DFT results

Al₂Lu [Fd3̄m], randomly distributed substitutional Lu on Al sites, c = 5.9/100 per lattice site, or 9% relative to Al sites only / PBEsol / ρ_calc: 7.09 g/cm³ / ΔV/V0 vs. the defect-free crystal with equal site count (uncertainty ≥ 0.5 percentage points): 5.0 %
a free-standing (111) film of 4 cation layers cut from brookite (Pbca) TiO2, indexed on a 9.2 × 5.4 × 5.1 Å cell, bare / one-shot HSE06 on r²SCAN+rVV10 orbitals and geometries (remark: not checked against measurements) / specific surface energy (mean of both faces): 0.87 J/m^2
first transition state in the aqueous cleavage of the Ga-N bond of Ga(OH)2(H2O)-NHGa(OH)2(H2O) (a cluster model of GaN) by NH2OH (by its O), 3 further explicit waters, etchant at 1 mol/L, a path on which the metal first binds the new group; at this point: Ga-O forms / B3LYP-D4/C-PCM / length of the Ga–N bond to the leaving group: 1.978 angstrom / imaginary-mode frequency νi (magnitude): 97 cm-1 / forming Ga–O bond distance: 2.774 angstrom / angle of the bond being formed to the leaving-group bond: 79 deg
decomposition of the PF adsorbate to F and P adatoms on mixed Al/Co-terminated CoAl(110) / rev-vdW-DF2 (remark: not checked against measurements) / ΔE of reaction with adsorbates at infinite separation: -0.44 eV
second activated complex formed when an aqueous HF₂⁻ ion cleaves the tungsten–oxygen bond of the WO₃ model compound WO₂(OH)-OWO₂OH, 3 further explicit waters, etchant at 1 mol/L, a path on which the metal first binds the new group; at this point: W-F forms and H transfer / ωB97M-V/SMD//B3LYP-D4 / Wiberg bond index of the W–O bond to the leaving group: 0.78 / charge of the central W in Knizia's intrinsic atomic orbital scheme: 2.14 e / IAO charge q(O) of the leaving atom: -0.83 e
B3 aluminium arsenide, boron-for-arsenic substitution (B_As), q = -2 / HSE06 (partly with r²SCAN force constants) + T-matrix (remark: not checked against measurements; the defect's scattering is probably a little low; a weak resonance can come from the cell's size) / resonance frequency for phonon scattering: 4.5 THz
bare molybdenum(110), MoO2Cl2 adsorbed on a full inhibitor layer of butylamine (bound by BuNH2 → C4H10N* + ½ H2; 5.9 per nm²), less one molecule per cell,, surface cell area 1.54 nm² / transition-state theory on r²SCAN+rVV10 (remark: not checked against measurements; it binds more strongly between the inhibitors; the adsorbed precursor is ionized, so this holds only at about one per cell; with estimated vibrations) / Arrhenius parameter Ea of molecular desorption at 400 °C: 0.83 eV / log10 of the frequency factor for molecular desorption in s⁻¹ at 400 °C: 16.4 / log10 k_des (k_des in s⁻¹) for desorption of the intact molecule at 250 °C: 8.4 / log10 k_des (k_des in s⁻¹) for desorption of the intact molecule at 400 °C: 10.2 / log10 k_des (k_des in s⁻¹) for desorption of the intact molecule at 550 °C: 11.3
the gas-phase abstraction Al(CH3CH(CH3)O)(CH3)2 + OH → Al(CH3CH(CH3)O)(CH2)(CH3) + H2O / r²SCAN-D4//ωB97X-D3(BJ) / reaction enthalpy ΔHr (298 K): -81.0 kJ/mol
the Σ9 (111)/(-1-15)[1-10] asymmetric tilt grain boundary in fcc Al / RPBE (remark: the same calculation in r2SCAN missed its lab check) / grain boundary energy per unit area: 0.394 J/m^2
c-elemental silicon, hafnium interstitial (Hfᵢ), charge state +2, S = 1, approximately C_3v symmetry / HSE06 (remark: the ground state is unsure) / total spin population on the Hf atoms: 0.60 electrons / total spin population on the Si atoms: 1.40 electrons
atomic F adsorbed on fluorinated bixbyite In2O3(111), with 10.1 F per nm², coverage 0.56 per nm² / r²SCAN+rVV10 (remark: the gap nearly closes, so it's sensitive to the cell and method; one of several forms of this termination; a bond of the surface opens) / shortest F_ads–In_surf bond distance: 2.07 angstrom
polar orthorhombic (Pca21) ZrO2 with Y on 18.8% of the cation sites and compensating vacancies on 4.69% of the O sites, stress-free, one quasi-random Zr26Y6O61 cell / HSE06 (remark: the polar phase is strongly distorted; a more distorted form of the stress-free polar phase is lower) / average clamped static dielectric constant: 27.4 / mean optical dielectric constant: 4.45 / εa at fixed strain (static, long axis): 22.5 / ε22^S (static): 26.1 / εcc(0) at fixed strain, c being the polar axis: 33.5